Calculated properties

MoSi2 (I4/mmm), V migration by the vacancy mechanism, on Mo's site, paired with a vacancy of Mo by r2SCAN => QB(V, TS) from Bader charge analysis 0.84 e, μ(V) at the transition state 0.01 μ_B, defect relaxation volume in the saddle-point configuration 5.1 Å^3, shortest V–Si separation in the transition-state geometry 2.43 Å
ZrN (#225), vanadium substitutional on zirconium by r2SCAN => QTAIM atomic charge q(V) 1.44 e, magnetic moment on the V atom 2.01 μ_B, Ω_rel -4.1 Å^3, shortest V-N interatomic distance 2.26 Å